DFT results

1. Y3InS (Pm-3m): PET-MAD-S 1.6 (machine-learned potential) bulk modulus 73 GPa
2. ZrV2S5Se (Cm): rVV10 bulk modulus 39 GPa
3. KTe (Pbam): DFT-r2SCAN bulk modulus 16 GPa
4. RhIn2 (I4/mcm): DFT-PBEsol bulk modulus 94 GPa